Simulation summary

Crystal, Symmetry, Theory, Result
Sr₂Ca₂Ga₃GeN₄, "Pm, monoclinic", hybrid DFT (HSE06), density of states within about 0.4 eV of the Fermi level 0.142 states/eV per atom
NaLiTiTeO₆, "R3, rhombohedral", DFT (PBEsol), calculated band gap 2.69 eV